Simulation summary

* HgGaTeI [P3m1, trigonal]: MACE-MPA-0+D3(BJ) (machine-learned potential) Voigt–Reuss–Hill shear modulus 14.55 GPa, Young's modulus (Voigt–Reuss–Hill average) 37.06 GPa, single-crystal elastic constant C11 56.91 GPa, single-crystal elastic constant C12 17.51 GPa, single-crystal elastic constant C13 14.72 GPa, single-crystal elastic constant C33 41.17 GPa
* Ti2CoNiGe2 [Pmc21]: PET-OMat-S (machine-learned potential) Voigt–Reuss–Hill shear modulus 73.61 GPa, Young's modulus (Voigt–Reuss–Hill average) 190.7 GPa, highest Gamma-point phonon wavenumber of the calculated cell 304.3 cm⁻¹, Poisson's ratio from the Hill-averaged bulk and shear moduli 0.296, polycrystalline longitudinal sound velocity 5.967 km/s, transverse sound velocity v_t of the polycrystalline aggregate 3.215 km/s
* intermetallic Pt4Ag [I4/m, tetragonal]: EAM (force field) Voigt–Reuss–Hill shear modulus 64.52 GPa, Young's modulus (Voigt–Reuss–Hill average) 179.1 GPa, single-crystal elastic constant C11 339.6 GPa, single-crystal elastic constant C12 223.8 GPa, single-crystal elastic constant C13 237.6 GPa, single-crystal elastic constant C33 326.7 GPa
* intermetallic Mg4ZnGa [P4/mmm, tetragonal]: PET-OMat-S (machine-learned potential) Voigt–Reuss–Hill shear modulus 16.67 GPa, Young's modulus (Voigt–Reuss–Hill average) 44.00 GPa, single-crystal elastic constant C11 58.23 GPa, single-crystal elastic constant C12 32.60 GPa, single-crystal elastic constant C13 34.07 GPa, single-crystal elastic constant C33 49.22 GPa